Compound & Space group & System & Functional & Remark & E$_{form}$ [eV] \\
\hline
RhBa$_6$Sb$_2$ & P31m & Sb$_{i}^{×}$, 27-atom cell, from the pure elements & rev-vdW-DF2 & doubtful: it includes the strain energy of another functional's geometry & -1.5 \\